First-principles data

alpha-AgVO3 in C2/c was studied in r²SCAN, where its max. phonon frequency equals 945 cm⁻¹, its highest LO phonon frequency at Γ equals 944 cm⁻¹, its average phonon frequency equals 338 cm⁻¹, its Debye temperature θ<sub>D</sub> from the average phonon frequency equals 649 K, its largest phonon band gap equals 91 cm⁻¹ and its vibrational energy at 0 K equals 62.9 meV per atom.

TbN in Fm-3m was studied in HSE06, where its intrinsic carrier concentration n<sub>i</sub> at T = 600 K equals 2.5e+16 cm⁻³ and its intrinsic carrier concentration n<sub>i</sub> at T = 900 K equals 6.4e+17 cm⁻³.

InGa<sub>2</sub>N<sub>3</sub> (indium gallium nitride) in No. 36 was studied in r²SCAN, where its minimum Ga–N interatomic distance equals 1.95 angstrom and its minimum In–N interatomic distance equals 2.16 angstrom.

MgZnTe2 in I-42d was studied in r2SCAN+rVV10 and r2SCAN, where its wavenumber ν̃ of the most intense IR line equals 256 cm⁻¹, its absolute infrared intensity of the most intense band equals 351 km/mol, its summed IR intensity ΣI_IR equals 808 km/mol and its highest polar longitudinal optical phonon frequency equals 282 cm⁻¹.

Holes in SnGeO<sub>3</sub> in No. 14 was studied in HSE06 + SOC, where its max. power factor/τ (T = 300 K) equals 7.4 ×10¹⁰ W/(m K² s), its max. power factor/τ (T = 600 K) equals 16 ×10¹⁰ W/(m K² s) and its max. power factor/τ (T = 900 K) equals 22 ×10¹⁰ W/(m K² s).

Within r2SCAN+rVV10, C14H16N14Zn in C2/m is found to have a mean onsite force constant of the zinc atoms of 113 N/m, a mean onsite force constant of the carbon atoms of 837 N/m, a mean onsite force constant of the nitrogen atoms of 705 N/m and a mean onsite force constant of the hydrogen atoms of 232 N/m.

scheelite-type lanthanum arsenate (at T = 600 K) was studied in r²SCAN, where its a-axis phonon thermal conductivity κ<sub>ph</sub> equals 3.6 W m⁻¹ K⁻¹, its lattice thermal conductivity along the b axis equals 3.6 W m⁻¹ K⁻¹ and its lattice thermal conductivity along the c axis equals 2.7 W m⁻¹ K⁻¹.

KTbS<sub>2</sub> (potassium terbium sulfide) in No. 166 was studied in r2SCAN+rVV10 and r2SCAN, where its Fröhlich α (electrons) equals 1.94, its electron polaron stabilization energy equals 72 meV, its effective mass of the electron polaron equals 0.82 m_e, its α<sub>h</sub> equals 2.26, its hole polaron stabilization energy equals 84 meV and its hole polaron effective mass equals 1.3 m_e.

SiAsSe<sub>3</sub> in No. 148 was studied in r2SCAN+rVV10 and r2SCAN, where its Fröhlich α (electrons) equals 0.889, its electron polaron stabilization energy equals 18 meV, its effective mass of the electron polaron equals 0.59 m_e, its α<sub>h</sub> equals 1.31, its hole polaron stabilization energy equals 27 meV and its effective LO phonon energy ħω_LO equals 20 meV.

Cu<sub>2</sub>ScInO<sub>4</sub> (copper scandium indium oxide) in No. 164 was studied in r²SCAN (remark: without LO-TO splitting), where its highest phonon wavenumber at q = 0 (without LO–TO splitting) equals 737 cm⁻¹.

Holes in Cu<sub>2</sub>CdSnSe<sub>2</sub>S<sub>2</sub> in No. 42 was studied in r2SCAN + SOC (remark: The undoped crystal's own electrons and holes change the coefficient by 10 μV/K or more up to 10¹⁸ per cm³ at 300 K, up to 10¹⁹ at 600 K and up to 10²⁰ at 900 K, and the second set's often at heavier doping and lower temperature too. Those values, of which some even have their sign reversed, hang on the gap, and on giving electrons and holes the same relaxation time. r2SCAN usually makes a gap too narrow. HSE06 gives these bands a gap of 0.82 eV), where its 600 K Seebeck coefficient when doped to 1e+18 carriers per cubic centimeter equals -97 μV/K, its 600 K Seebeck coefficient when doped to 1e+19 carriers per cubic centimeter equals 173 μV/K, its 600 K Seebeck coefficient when doped to 1e+20 carriers per cubic centimeter equals 291 μV/K and its 600 K Seebeck coefficient when doped to 1e+21 carriers per cubic centimeter equals 130 μV/K.

full-Heusler Fe<sub>2</sub>VAl was studied in r2SCAN + SOC (remark: The undoped crystal's own electrons and holes change the coefficient by 10 μV/K or more up to 10¹⁹ per cm³ at 300 K, up to 10²⁰ at 600 K and up to 10²⁰ at 900 K, and the second set's often at heavier doping and lower temperature too. Those values, of which some even have their sign reversed, hang on the gap, and on giving electrons and holes the same relaxation time), where its 300 K conductivity-to-relaxation-time ratio (undoped) equals 0.17 ×10¹⁸ per Ω m s, its 600 K conductivity-to-relaxation-time ratio (undoped) equals 1.9 ×10¹⁸ per Ω m s and its 900 K conductivity-to-relaxation-time ratio (undoped) equals 5.4 ×10¹⁸ per Ω m s.

Holes in cubic calcium metatantalate was studied in r2SCAN + SOC, where its 600 K Seebeck coefficient when doped to 1e+18 carriers per cubic centimeter equals 828 μV/K, its 600 K Seebeck coefficient when doped to 1e+19 carriers per cubic centimeter equals 630 μV/K, its 600 K Seebeck coefficient when doped to 1e+20 carriers per cubic centimeter equals 432 μV/K and its 600 K Seebeck coefficient when doped to 1e+21 carriers per cubic centimeter equals 236 μV/K.

RbIO<sub>3</sub> (rubidium iodate) in No. 160 was studied in r²SCAN, where its effective LO phonon energy ħω_LO equals 30 meV.

Within HSE06 + SOC, conduction-band electrons in Sr<sub>4</sub>CaTe<sub>5</sub> (strontium calcium telluride) in No. 139 is found to have a 300 K Seebeck coefficient when doped to 1e+18 carriers per cubic centimeter of -478 μV/K, a 300 K Seebeck coefficient when doped to 1e+19 carriers per cubic centimeter of -283 μV/K, a 300 K Seebeck coefficient when doped to 1e+20 carriers per cubic centimeter of -107 μV/K and a 300 K Seebeck coefficient when doped to 1e+21 carriers per cubic centimeter of -26 μV/K.

Within r²SCAN, La<sub>4</sub>Ce<sub>3</sub>YN<sub>8</sub> (lanthanum cerium yttrium nitride) in No. 166 is found to have an rms thermal displacement of N atoms parallel to c at 298 K of 0.093 angstrom and a square root of the mean-square displacement (MSD) of N along an axis normal to c at 298 K of 0.094 angstrom.